DFT results

| Formula | Space group | Case | Method | Remark | Result |
|---|---|---|---|---|---|
| Sc4Ag2LiMg | Amm2 | - | PBEsol | - | average DOS within approximately ±0.4 eV of the Fermi level 1.079 states/eV per atom |
| Fe2Ir3RhPt3 | Cm | - | PBEsol | not the ground state | average DOS within approximately ±0.4 eV of the Fermi level 1.125 states/eV per atom; spin polarization P close to the Fermi level 2.91 %; largest local spin magnetic moment μ_spin 2.781 Bohr magnetons; mixing enthalpy with respect to C2/m Fe2Ir4Pt3 and C2/m Fe2Rh4Pt3 -7.967 meV per atom |
| In2GaTe3 | P-3m1 | point defect Si_Ga, 1 in 4 | PBEsol | - | average DOS within approximately ±0.4 eV of the Fermi level 0.430 states/eV per atom |
| Au7Cu2 | P-31m | - | r2SCAN+SOC | - | average DOS within approximately ±0.4 eV of the Fermi level 0.275 states/eV per atom |
| Nb10Ge7 | P-31m | neutral Ge vacancy (6-fold site), 34-atom cell | HSE06 | - | average DOS within approximately ±0.4 eV of the Fermi level 0.478 states/eV per atom |
| Ca2Mg3Y | P4/mmm | - | GAM | - | average DOS within approximately ±0.4 eV of the Fermi level 0.909 states/eV per atom |
| Rh2CoAl4 | P4/mmm | neutral point defect Ar_i, 28-atom cell | MS1 | - | average DOS within approximately ±0.4 eV of the Fermi level 0.330 states/eV per atom |
| Ti2Ni | I4/mcm | neutral point defect V_Ni, 24-atom cell | PBEsol | - | average DOS within approximately ±0.4 eV of the Fermi level 1.531 states/eV per atom |
| CoCu3In6 | P3m1 | neutral point defect Cu_i, 30-atom cell | PBEsol | - | average DOS within approximately ±0.4 eV of the Fermi level 0.329 states/eV per atom |
| Y3AsSb2 | Fmmm | - | LDA | - | average DOS within approximately ±0.4 eV of the Fermi level 0.134 states/eV per atom |
| CaFe2Ni3 | P6/mmm | neutral point defect V_Ni, 36-atom cell | r2SCAN+rVV10 | - | average DOS within approximately ±0.4 eV of the Fermi level 0.523 states/eV per atom; spin polarization P close to the Fermi level -48.38 %; total spin magnetic moment of the cell 44.51 Bohr magnetons; largest local spin magnetic moment μ_spin 3.062 Bohr magnetons |
| TiW6 | R-3m | - | HSE03 | - | average DOS within approximately ±0.4 eV of the Fermi level 0.399 states/eV per atom |